Simulation summary

[r²SCAN] ordered IrGe0.75Si0.25 [Pm, monoclinic]: rigidity modulus = 71.2 GPa, elastic modulus = 190 GPa, lateral contraction ratio ν = 0.34, density ρ = 13.8 g/cc, bulk modulus B = 184 GPa, universal elastic anisotropy (AU) = 1.4
[r²SCAN] TiPd2Zn [Fm-3m]: rigidity modulus = 34.7 GPa, elastic modulus = 97.5 GPa, lateral contraction ratio ν = 0.40, density ρ = 9.20 g/cc, bulk modulus B = 169 GPa, universal elastic anisotropy (AU) = 7.1
[r²SCAN] Al2O3 [R-3, rhombohedral]: rigidity modulus = 141 GPa, elastic modulus = 345 GPa, lateral contraction ratio ν = 0.23, density ρ = 3.79 g/cc, bulk modulus B = 207 GPa, universal elastic anisotropy (AU) = 0.48 [experimental value: Al2O3 (R-3c): shear modulus 162 GPa (isotropic average), Young's modulus 390 GPa (99% Al2O3 ceramic); Al2O3 (phase not stated): density 3.98 g/cm³, bulk modulus 252.1 GPa (adiabatic, ultrasonic); Al2O3 (α, R-3c): Poisson's ratio 0.27 (ceramic, ~99% pure)]
[r²SCAN+U+rVV10] CuNiF2 [R-3m, rhombohedral]: rigidity modulus = 11.3 GPa, elastic modulus = 30.5 GPa, lateral contraction ratio ν = 0.35, density ρ = 4.80 g/cc, bulk modulus B = 26.1 GPa, universal elastic anisotropy (AU) = 16
[r²SCAN] Ti3Ni2Zn [P4/mmm, tetragonal]: rigidity modulus = 50.6 GPa, elastic modulus = 136 GPa, lateral contraction ratio ν = 0.34, density ρ = 6.39 g/cc, bulk modulus B = 143 GPa, universal elastic anisotropy (AU) = 1.1
[r²SCAN+rVV10] C11H13NO [P21]: rigidity modulus = 5.5 GPa, elastic modulus = 14.3 GPa, lateral contraction ratio ν = 0.29, density ρ = 1.31 g/cc, bulk modulus B = 10.0 GPa, universal elastic anisotropy (AU) = 5.7
[r²SCAN+rVV10] La4GeAsTe2 [P2/m, monoclinic]: rigidity modulus = 36.0 GPa, elastic modulus = 90.5 GPa, lateral contraction ratio ν = 0.26, density ρ = 6.22 g/cc, bulk modulus B = 62.3 GPa, universal elastic anisotropy (AU) = 1.4
[r²SCAN] LaNi2GeAs [P4/nmm, tetragonal]: rigidity modulus = 62.3 GPa, elastic modulus = 160 GPa, lateral contraction ratio ν = 0.29, density ρ = 7.94 g/cc, bulk modulus B = 125 GPa, universal elastic anisotropy (AU) = 0.28